Computed values

* Si(100)-(2×1), with one OH and one H on each dimer, and every OH on the same side of the row, band of the bend of SiH bonded to three Si (4 modes per cell) at the reacting site after the step O-H* + MoO2Cl2 → O-MoO2Cl* + HCl, 1.2 nm² cell: PBEsol (remark: not checked against measurements; the product may have lower forms; rough, from few k-points) infrared intensity (per cell, summed over both in-plane directions) 1100 km/mol